Computed values

Formula & Space group & Case & Method & Remark & Theoretical band gap [eV] & measured \\
\hline
1T-PtSe$_2$ & #164 & +1.5% uniaxial deformation along [11$\bar{2}$0] & HSE06+D3(BJ) & doubtful: it relaxed to a cell whose proportions differ from the given one's by over 8% & 0.00 & PtSe2 (1T, P-3m1): band gap = 0.62 eV (film, bilayer, scanning tunneling spectroscopy) \\
MgHg$_2$Be$_2$S$_5$ & #44 & - & GW (G0W0 from PBEsol) & - & 1.58 & - \\
CaAl$_2$Te$_4$ & #125 & (001) plane strained biaxially by -0.5% & r²SCAN & - & 1.72 & - \\
CuIn & #12 & - & HSE & - & 0.00 & - \\
Na$_2$InRhCl$_6$ & #146 & - & r²SCAN & - & 1.74 & - \\
BeHg$_2$ZnTe$_4$ & #25 & - & r²SCAN0 & - & 2.13 & - \\
LuCuSSe & #156 & - & HSE & - & 2.29 & - \\
CaHgO$_2$ & #166 & +4.5% uniaxial deformation along [11$\bar{2}$0] & DD-r²SCANH & - & 4.77 & - \\